Calculated properties

Task: estimate the vdW-DF2 result for Ta substituting for Sc (3-fold site) in Sc4InN3 (P63/mmc) (1 in 24) (remark: doubtful: it includes the strain energy of another functional's geometry).
Answer: ΔE_sub 1.72 eV

Task: estimate the GGA-PBEsol result for Tl2SeCl2Br4 (I4/m).
Answer: cell length a 7.214 angstrom, c 9.827 angstrom, D_calc 5.703 g cm⁻³, avg. NN distance rNN 2.709 angstrom and shortest interatomic contact 2.393 angstrom

Q: What does HSE06 hybrid DFT give for the (110) surface of chalcopyrite ZnSnN2 (I-42d) (6.7 Å film)?
A: The surface energy is 1.62 J/m².

Q: What does rev-vdW-DF2 give for RhSeI (P21/m) (remark: doubtful)?
A: The electron effective mass is 0.32 m₀.

Task: estimate the r2SCAN meta-GGA result for MgVRu2(110) surface (P4/mmm) (8.4 Å film).
Answer: avg. NN distance rNN 2.506 angstrom, slab thickness between the outermost nuclei 6.800 angstrom and shortest interatomic contact 2.427 angstrom

Task: estimate the r2SCAN meta-GGA result for Ti4CuBi2 (I4/mcm).
Answer: cell length a 10.64 angstrom, c 4.821 angstrom, D_calc 8.186 g cm⁻³, avg. NN distance rNN 2.665 angstrom and shortest interatomic contact 2.410 angstrom

Q: What does PET-OMat-S (machine-learned potential) give for a Sb-on-Sn substitution (SbSn) in Rh7Sn (Fm-3m) (1 in 4)?
A: The ΔE_sub is 0.12 eV.

Q: What does DFT-LDA give for SnSi2GeSe8 (C2) (remark: doubtful: it includes the strain energy of another functional's geometry)?
A: The formation energy referenced to the C2 phases of SnGe3Se8 and SnSi3Se8 is -5.211 meV/atom.

Q: What does HSE06 hybrid DFT give for PbSnTe2(11-20) surface (R-3m) (11.2 Å film) (remark: doubtful: it includes the strain energy of another functional's geometry)?
A: The surface energy is 0.35 J/m².

Task: estimate the MS0 result for Re substituting for Nb in AlB2-type NbB2 (P6/mmm) (1 in 8) (remark: doubtful: it includes the strain energy of another functional's geometry).
Answer: ΔE_sub 3.00 eV

Q: What does HSE06 hybrid DFT give for a neutral Si vacancy (VSi) (site 1 of 5) in SiSn (Imm2) (30-atom cell)?
A: The calculated E_gap (HOMO-LUMO) is 0.000 eV.

Q: What does HSE06 hybrid DFT give for a Pb-on-Ti substitution (PbTi) in NiAs-type TiSe (1 in 18)?
A: The ΔE_sub is 4.12 eV.

Q: What does r2SCAN+SOC give for V3Mo2Ru (P4/mmm)?
A: The density of states within about 0.2 eV of the Fermi energy is 0.651 states/eV per atom.

Task: estimate the optB88-vdW result for a Sn-on-Sb substitution (Sn_Sb) in Ti6VSb2 (P-62m) (1 in 6) (remark: doubtful: it includes the strain energy of another functional's geometry).
Answer: ΔE_sub 0.58 eV

Task: estimate the DD-r2SCANH result for Ge5Si (C2).
Answer: calculated largest gap near EF 1.008 eV and calculated E_gap (HOMO-LUMO) 1.008 eV

Task: estimate the GGA-PBEsol result for AgH3NBr(010) surface (P2_1/m) (11.8 Å film).
Answer: ionization potential 5.20 eV

Task: estimate the OFR2 result for an I-on-S substitution (IS) in In5Te2Se2S (R3m) (1 in 4).
Answer: density of states within about 0.4 eV of the Fermi energy 0.378 states/eV per atom

Task: estimate the r2SCAN+SOC result for a neutral native Sb interstitial (Sb_i) in Sr2Pd4P3Sb (P-4m2) (30-atom cell).
Answer: density of states within about 0.4 eV of the Fermi energy 0.343 states/eV per atom

Task: estimate the r2SCAN meta-GGA result for Ca10N4Se3S (P1).
Answer: formation energy referenced to the C2/m phases of Ca5N2Se2 and Ca5N2S2 1.245 meV/atom

Task: estimate the HISS result for a P-on-Sb substitution (PSb) (next to 3 Ni, 1 Rh and 6 Ti) in Ti2RhNiSb2 (R3m) (1 in 8) (remark: doubtful: the cells may be in different spin or electronic states, so their differences needn't come from the stated change).
Answer: density of states within about 0.4 eV of the Fermi energy 0.026 states/eV per atom

Task: estimate the GGA-PBEsol result for PdNi3(11-20) surface (R-3m) (7.7 Å film).
Answer: surface energy 2.21 J/m²

Task: estimate the GGA-PBEsol result for a W-on-Bi substitution (WBi) in La2BiSbTe2 (P-4m2) (1 in 4) (remark: doubtful).
Answer: ΔE_sub 4.76 eV

Task: estimate the PET-OMAD-S (machine-learned potential) result for a neutral H interstitial in Li2PbSnS2Se2 (C2) (32-atom cell, from the pure elements).
Answer: formation energy 0.49 eV

Task: estimate the HSE06 hybrid DFT result for neutral Gd on the Al site (GdAl) in GdAlO3 (R-3c) (40-atom cell).
Answer: net μ_spin per cell 63 μ_B and highest spin magnetic moment among all atomic sites 6.850 μ_B

Task: estimate the HSE06 hybrid DFT result for SrPbSe2(11-20) surface (R-3m) (6.5 Å film).
Answer: avg. NN distance rNN 3.031 angstrom, slab thickness between the outermost nuclei 4.310 angstrom and shortest interatomic contact 2.927 angstrom

In the lab, UPdSn (GaGeLi type, P63mc) shows an ordered moment of 2 μB (for U, approximate value).
Task: estimate the HISS result for UPdSn (P6_3/mmc).
Answer: density of states within about 0.2 eV of the Fermi energy 0.272 states/eV per atom, near-EF spin polarization -7.54 % and highest spin magnetic moment among all atomic sites 2.505 μ_B

Task: estimate the r2SCAN meta-GGA result for Mg4Rh5Zn (P4/mmm).
Answer: cell length a 3.071 angstrom and c 15.34 angstrom

Q: What does r2SCAN meta-GGA give for A7 Sb (remark: doubtful)?
A: The density of states within about 0.4 eV of the Fermi energy is 0.128 states/eV per atom.

Q: What does HSE06 hybrid DFT give for a neutral La-on-Rh antisite in LaRh2Zn3 (P6/mmm) (36-atom cell)?
A: The density of states within about 0.4 eV of the Fermi energy is 0.419 states/eV per atom.

Q: What does HSE06 hybrid DFT give for a (110) film of Pd8Cu (about 12 Å thick ({100} on the underlying cubic axes), with Pt for the outermost Pd)?
A: The calculated electronic band gap is 0.00 eV.

Q: What does optB88-vdW give for a (11-20) film of SrHgO2 (about 12 Å thick, with Cd for the outermost Hg)?
A: The E_vac − E_CBM is 2.30 eV.

Task: estimate the DFT-LDA result for a neutral Cu-on-Zr antisite in Zr4NiCu (P4/mcc) (24-atom cell).
Answer: density of states within about 0.4 eV of the Fermi energy 1.160 states/eV per atom